Calculated properties

| Crystal | Space group | System | Method | Remark | Result |
|---|---|---|---|---|---|
| monoclinic ZrO₂ | - | Cᵢ center, spin magnetic moments of 0 and 1 μB in charge states +4 and +3, respectively, metastable in charge state +4 | r²SCAN | one charge is never the lowest (negative U) | ΔQ in the one-dimensional configuration coordinate diagram (+4/+3) 2.72 amu^½ Å; max. atomic displacement, +4/+3 0.40 Å |
| monoclinic HfO₂ | - | (Liᵢ–Sn_Hf) defect complex, total spin moment of 0 μB in the +1 charge state and 1 μB in the 0 charge state | HSE06 | one charge is never the lowest (negative U) | ΔQ in the one-dimensional configuration coordinate diagram (+1/0) 2.29 amu^½ Å; max. atomic displacement, +1/0 0.25 Å |
| N_O near the a-Al₂O₃/a-InGa₃Zn₂O₈ interface | - | at a depth of 0.2 Å in amorphous InGa₃Zn₂O₈ from interface 1, with 1 Al, 1 Ga and 1 Zn nearest neighbors | HSE06 | one site in one model; a metastable level; the glass itself may hold the carrier; not converged with the cell's size; this method missed its lab check; includes rebonding | ΔQ = (Σ m_i ΔR_i²)^½ between charge states +1 and 0 17.9 amu^½ Å |
| Al₂O₃/Ge(001) interface with a nearby oxygen vacancy | - | 6.0 Å from the lower Ge(001) interface (interface 2) into the amorphous Al₂O₃, bonded to 3 Al atoms | HSE06 | one site in one model; one charge is only metastable; includes a wider rearrangement of the stack; not converged with the cell's size; a lower structure may be missing; this method missed its lab check; includes rebonding | ΔQ = (Σ m_i ΔR_i²)^½ between charge states +2 and +1 10.0 amu^½ Å |
| 4H-SiC | - | (Fᵢ–V_Si) defect complex, quasi-cubic Si site, spin moment 2 μB in charge state -1 and 1 μB in charge state -2 | HSE06 | the spin is unsure | ΔQ in the one-dimensional configuration coordinate diagram (-1/-2) 1.14 amu^½ Å; max. atomic displacement, -1/-2 0.19 Å |
| α-quartz SiO₂ | - | (Sn_Si–F_O) defect complex, spin magnetic moments of 1 and 0 μB in charge states 0 and -1, respectively, metastable in charge state 0 | HISS | it has rearranged away from the named sites | ΔQ in the one-dimensional configuration coordinate diagram (0/-1) 6.37 amu^½ Å; max. atomic displacement, 0/-1 0.70 Å |
| ordered Hf₀.₅Zr₀.₅O₂ | Pc, no. 7 | (Hᵢ–W_Hf) defect complex, spin magnetic moments of 2 and 1 μB in charge states +1 and 0, respectively, metastable in charge state +1 | HISS | - | ΔQ in the one-dimensional configuration coordinate diagram (+1/0) 3.98 amu^½ Å; max. atomic displacement, +1/0 1.10 Å |
| GaN | - | (V_N–As_N) defect complex, spin magnetic moments of 0 and 1 μB in charge states +1 and 0, respectively, metastable in charge state +1 | DD-r2SCAN | - | ΔQ in the one-dimensional configuration coordinate diagram (+1/0) 3.16 amu^½ Å; max. atomic displacement, +1/0 0.21 Å |
| Si | - | vanadium interstitial defect paired with substitutional Au, total spin moment of 2 μB in the 0 charge state and 3 μB in the -1 charge state | r²SCAN | - | ΔQ in the one-dimensional configuration coordinate diagram (0/-1) 0.76 amu^½ Å; max. atomic displacement, 0/-1 0.04 Å |
| A-type La₂O₃ | - | C_O center, total spin moment of 2 μB in the +2 charge state and 1 μB in the +1 charge state | r²SCAN | one charge is never the lowest (negative U) | ΔQ in the one-dimensional configuration coordinate diagram (+2/+1) 3.07 amu^½ Å; max. atomic displacement, +2/+1 0.29 Å |
| alpha-quartz GeO₂ | - | F_O center, spin magnetic moments of 1 and 0 μB in charge states 0 and -1, respectively, metastable in charge state 0 | HISS | one charge is never the lowest (negative U); it has rearranged away from the named sites | ΔQ in the one-dimensional configuration coordinate diagram (0/-1) 10.95 amu^½ Å; max. atomic displacement, 0/-1 0.96 Å |
| cubic diamond (C) | - | Tc_C center, total spin moment of 2 μB in the +1 charge state and 1 μB in the 0 charge state | HSE06 | - | ΔQ in the one-dimensional configuration coordinate diagram (+1/0) 0.19 amu^½ Å; max. atomic displacement, +1/0 0.01 Å |
| HfSiO₄ | I4₁/amd, no. 141 | Bi_Hf center, total spin moment of 1 μB in the 0 charge state and 0 μB in the -1 charge state | DD-r2SCAN | - | ΔQ in the one-dimensional configuration coordinate diagram (0/-1) 1.52 amu^½ Å; max. atomic displacement, 0/-1 0.08 Å |
| ZnO | - | Te_O center, total spin moment of 1 μB in the +1 charge state and 0 μB in the 0 charge state | r²SCAN | - | ΔQ in the one-dimensional configuration coordinate diagram (+1/0) 2.32 amu^½ Å; max. atomic displacement, +1/0 0.16 Å |
| CdTe | - | V_Cd center, total spin moment of 1 μB in the -1 charge state and 0 μB in the -2 charge state | DD-r2SCAN | one charge is never the lowest (negative U) | ΔQ in the one-dimensional configuration coordinate diagram (-1/-2) 6.35 amu^½ Å; max. atomic displacement, -1/-2 0.32 Å |
| α-Al2O3 | R-3c | Si on Al's site next to interstitial H, net spin 1 μB at charge +1 and 0 μB at charge 0, in a metastable form at charge +1 | r²SCAN | one charge is never the lowest (negative U) | ΔQ in the one-dimensional configuration coordinate diagram (+1/0) 1.81 amu^½ Å; max. atomic displacement, +1/0 0.49 Å |
| ZnSe | - | V_Zn center, spin magnetic moments of 0 and 1 μB in charge states 0 and -1, respectively, metastable in charge state -1 | HISS | - | ΔQ in the one-dimensional configuration coordinate diagram (0/-1) 13.52 amu^½ Å; max. atomic displacement, 0/-1 0.95 Å |
| beta-Ga2O3 | C2/m | Se on O's site, on the O site with 3 Ga neighbours at a mean 1.91 Å, net spin 0 μB at charge +4 and 1 μB at charge +3, in a metastable form at charge +4 | HISS | it has rearranged away from the named sites; one charge is never the lowest (negative U) | ΔQ in the one-dimensional configuration coordinate diagram (+4/+3) 5.71 amu^½ Å; max. atomic displacement, +4/+3 0.49 Å |
| interstitial H near the interface of amorphous La2O3 on amorphous HfO2 | - | 2.6 Å into the amorphous HfO2 from interface 1, bonded to 1 O at charge +1, bonded to 1 Hf + 2 La at charge -1 | HSE06 | one site in one model; not converged with the cell's size; its depth differs with its charge; this method missed its lab check; includes rebonding | ΔQ = (Σ m_i ΔR_i²)^½ between charge states +1 and -1 14.5 amu^½ Å |
| oxygen interstitial close to the amorphous HfO₂/amorphous InGa₃Zn₂O₈ interface | - | depth 0.3 Å in amorphous InGa₃Zn₂O₈ measured from interface 1, bonds to 1 O and 2 Zn in the +1 charge state and to 2 Hf and 2 Zn in the -2 state | HSE06 | one site in one model; a metastable level; the glass itself may hold the carrier; includes a wider rearrangement of the stack; this method missed its lab check; includes rebonding | ΔQ = (Σ m_i ΔR_i²)^½ between charge states 0 and -1 38.4 amu^½ Å |
| anatase TiO₂ | - | Mg_Ti center, total spin moment of 1 μB in the -1 charge state and 0 μB in the -2 charge state | r²SCAN | one charge is never the lowest (negative U) | ΔQ in the one-dimensional configuration coordinate diagram (-1/-2) 2.24 amu^½ Å; max. atomic displacement, -1/-2 0.18 Å |
| cubic Y2O3 | Ia-3 | Bi on Y's site, on the Y site with 6 O neighbours at a mean 2.28 Å, net spin 0 μB at charge 0 and 1 μB at charge -1 | HSE06 | one charge is never the lowest (negative U) | ΔQ in the one-dimensional configuration coordinate diagram (0/-1) 4.73 amu^½ Å; max. atomic displacement, 0/-1 0.29 Å |
| H_i near the SiO₂/Al₀.₂₅Ga₀.₇₅N interfaces (polar faces of Al₀.₂₅Ga₀.₇₅N) | - | 0.0 Å into the amorphous SiO2 from interface 2, the N face, (000-1), of Al0.25Ga0.75N against SiO2, bonded to 1 O at charge +1, bonded to 1 N at charge -1 | HSE06 | one site in one model; the H stays a proton, with its electrons on the stack's own atoms; its depth differs with its charge; this method missed its lab check; includes rebonding | ΔQ = (Σ m_i ΔR_i²)^½ between charge states +1 and -1 16.6 amu^½ Å |
| InP | - | W_In center, total spin moment of 2 μB in the +1 charge state and 1 μB in the 0 charge state | HSE06 | - | ΔQ in the one-dimensional configuration coordinate diagram (+1/0) 1.36 amu^½ Å; max. atomic displacement, +1/0 0.04 Å |